First-principles data

Crystal & Space group & Theory & Remark & Shortest distance between two atoms [Å] \\
\hline
Ba2Cu2BiS5 & C2/m & DFT (r2SCAN) & - & 2.265 \\
monoclinic BaIn$_{3}$Bi$_{2}$ & C2/m & DFT-PBEsol & - & 2.950 \\
monoclinic Mg$_{4}$Pt$_{2}$Ga$_{3}$ & C2/m & DFT (r2SCAN) & - & 2.581 \\
monoclinic Cs$_{3}$BP$_{2}$ & C2/c & DFT (r2SCAN) & - & 1.769 \\
monoclinic Ga$_{2}$AlP$_{2}$Sb & Cm & hybrid DFT (HSE06) & - & 2.369 \\
monoclinic InAl$_{3}$P$_{3}$As & Cm & hybrid DFT (HSE06) & - & 2.351 \\
monoclinic Sr$_{4}$RhAg$_{2}$ & C2/m & DFT (r2SCAN) & - & 2.882 \\
monoclinic Ba$_{2}$Zn$_{2}$Al & C2/m & DFT (r2SCAN) & - & 2.472 \\
AuSn3Sb & P21/c & DFT-PBEsol & - & 2.732 \\
monoclinic Ga$_{3}$Al$_{2}$P$_{4}$Sb & Cm & hybrid DFT (HSE06) & - & 2.361 \\
BaRuCoO5 & C2/c & DFT (r2SCAN) & doubtful & 1.846 \\
monoclinic Ca$_{3}$Pt$_{4}$Si$_{2}$ & C2/m & DFT (r2SCAN) & - & 2.332 \\
Ca2N2S & C2/c & DFT (r2SCAN) & - & 1.241 \\
monoclinic Nb$_{2}$WMo$_{8}$ & C2/m & DFT (r2SCAN) & - & 2.704 \\
InGaTe3 & Cc & hybrid DFT (HSE06) & - & 2.568 \\
monoclinic Au$_{4}$GeBi$_{2}$ & P2$_{1}$/m & DFT-PBEsol & - & 2.535 \\
monoclinic Ga$_{5}$P$_{3}$As$_{2}$ & Cm & hybrid DFT (HSE06) & - & 2.361 \\
monoclinic Sc$_{3}$Sb$_{2}$Te & C2/m & DFT (r2SCAN) & - & 2.900 \\
Co3Pt2Ni4 & C2/m & DFT-PBEsol & - & 2.435 \\
monoclinic Cd$_{4}$HgS$_{4}$Se & Cm & hybrid DFT (HSE06) & - & 2.545 \\
monoclinic SrCa$_{2}$Cu$_{9}$ & C2/m & DFT (r2SCAN) & - & 2.495 \\
monoclinic RuSeTe & P2$_{1}$/c & hybrid DFT (HSE06) & - & 2.498 \\
Cu2HgGeS3Se & Cm & hybrid DFT (HSE06) & - & 2.245 \\
monoclinic Ag$_{2}$GeTe$_{3}$ & Cc & DFT (r2SCAN) & - & 2.578 \\
Mg3Au2Zn4 & C2/m & DFT (r2SCAN) & - & 2.458 \\
monoclinic PdAgO$_{2}$ & P2/m & DFT (r2SCAN) & - & 2.011 \\
monoclinic CeY$_{3}$S$_{6}$ & P2$_{1}$/m & DFT-PBEsol & - & 2.642 \\
monoclinic Mg$_{2}$PdAu$_{8}$ & C2/m & DFT (r2SCAN) & - & 2.801 \\
monoclinic AuSbTe & C2/c & hybrid DFT (HSE06) & - & 2.703 \\
monoclinic CoNi$_{4}$Cu$_{5}$ & C2/m & DFT-PBEsol & - & 2.433 \\
monoclinic BaPdO$_{3}$ & C2/m & hybrid DFT (HSE06) & - & 1.988 \\
Sr2SnS3 & C2/c & hybrid DFT (HSE06) & - & 2.589 \\